| Formula | Case | Method | Remark | Result |
|---|---|---|---|---|
| MoI_ads + H_ads -> Mo_ads + HI_ads on Mo3Si(110) (Si-terminated) | - | RPBE//rev-vdW-DF2 | this method puts whole depositions too far uphill | reaction energy for separately adsorbed reactants and products 1.78 eV |
| dimerized silicon (100)-(2×1) whose dimers each carry one hydrogen atom and one NH2 group, the latter always on the same side of the row | reaction N-H* + Zr(NMe2)4 → N-Zr(NMe2)3* + HNMe2 (first ligand exchange), cell area 1.18 nm² | r²SCAN+rVV10 | not checked against measurements | reactant adsorption energy (negative if bound) -0.99 eV; overall reaction energy ΔE (isolated reactants → isolated products) -0.56 eV; final-state energy with the by-product desorbed, referenced to the isolated reactants (best site found) -0.79 eV; net energy change for adsorption plus surface reaction, starting from separated reactants and excluding product desorption -1.27 eV; desorption energy of the gas-phase product 0.71 eV |
| gaseous MoI2 | name: molybdenum diiodide | ωB97M-V//ωB97X-D3(BJ) | - | cation relaxation energy (E_relaxed − E_neutral geometry) -0.07 eV; anion relaxation energy (E_relaxed − E_neutral geometry) -0.69 eV |
| F/Cu(110) with 8.4 F atoms nm⁻² adsorbed on the originally clean surface | reaction HF(g) → F(surface) + 1/2 H2(g), 0.72 nm² supercell | RPBE//r²SCAN+rVV10 | r2SCAN+rVV10 missed its lab check | average reaction energy from zero to this coverage 0.09 eV |